Computed values

Q: What does r²SCAN give for the monoclinic Fe<sub>5</sub>Ga<sub>3</sub>Ge<sub>2</sub>(100) surface (space group P2<sub>1</sub>)?
A: The γ<sub>surf</sub> is 1.1 J m⁻².